Calculated properties

rhombohedral HoI6NaTl2 (R3, no. 146) was studied in HSE06 (remark: 4f levels left out), where its calculated minimum direct band gap equals 4.11 eV, its calculated energy gap including spin-orbit interaction equals 3.64 eV and its calculated smallest direct gap including spin–orbit coupling (SOC) equals 3.72 eV.
Within HSE06, monoclinic C8H20ClLiO8 (C2/c, no. 15) is found to have a calculated electronic band gap of 7.57 eV.